Computed values

## orthorhombic BaFe<sub>2</sub>Al<sub>3</sub> intermetallic (Cmcm)
r2SCAN results
largest spin moment within a sphere: 2.59 μB
best other order less best altermagnet: -351 meV per magnetic atom

## monoclinic CCl<sub>3</sub>F<sub>3</sub>Si (C2/m)
r²SCAN+rVV10 results
energy above hull: 336 meV/atom
cohesive energy: 3.98 eV/atom
density: 2.10 g/cm³

## triclinic Fe<sub>3</sub>MgNi<sub>2</sub>O<sub>24</sub>P<sub>6</sub>Sb (P1)
r²SCAN+U results
magnetisation: 0.026 T

## PrCo₈P₅ (No. 59)
r2SCAN results
states at the Fermi level per eV per atom of its element (Pr 5d): 0.26
states at the Fermi level per eV per atom of its element (Co 3d): 0.59
states at the Fermi level per eV per atom of its element (P 3p): 0.13